{"formula": "beta-Ga2O3", "sg": "C2/m", "case": "interstitial Si, charge +4", "xc": "r²SCAN", "remark": "rough, as a distortion around the defect is nearly unstable", "Si–O stretching force constant for the nearest O atom [eV/Å²]": 24.6, "Si–O stretching force constant for the 2nd to 4th nearest O atoms [eV/Å²]": 19.6}